At the transition-state theory on r²SCAN+rVV10 level, the reaction O-H* + Ru(PhEt)(Et-chd) → O-Ru(PhEt)(Et-chd·H)* (Ru(PhEt)(Et-chd) = (1-ethyl-1,4-cyclohexadiene)(ethylbenzene)ruthenium) at a full inhibitor layer of bis(dimethylamino)dimethylsilane (bound by SiMe2(NMe2)2 + H* → SiC4H12N* + C2H7N; 2.1 per nm²), less one molecule per cell, on amorphous SiO₂ with 4.1 OH/nm² (1.45 nm² supercell, gas pressure 10 Pa) (remark: not checked against measurements; a spectator ligand has slipped on or left its metal; one patch of a glass that a learned potential made; the product can fall back, so it assumes a further step that takes 1 s; the reference layer relaxed to a lower form; the slab has a lower form; with estimated vibrations) shows a log10 of the net rate per site in s⁻¹, ignoring competing reactions (150 °C) of -16.4, a log10 of the net rate per site in s⁻¹, ignoring competing reactions (250 °C) of -16.4 and a log10 of the net rate per site in s⁻¹, ignoring competing reactions (350 °C) of -16.4.